Calculated properties

We ran PET-MAD-S 1.6 (machine-learned potential) on NbTi$_{2}$Hf$_{2}$N$_{5}$ in #166 ((0001) biaxial strain, ε = -1.2%) and found that its volume is 11 Å3/atom.
We ran HLE16 on TiKRbCl$_{6}$ in #82 (remark: doubtful) and found that its m$_{e}$* is 4.70 m₀.
We ran rMS-RPBEl on PtIrRaSe$_{6}$ in #149 and found that its volume is 30 Å3/atom.
When CuZrGe$_{2}$ in #129 is calculated with DFT-HSE06 (remark: doubtful: it includes the strain energy of another functional's geometry), the ΔE$_{f}$ is -0.5 eV/atom.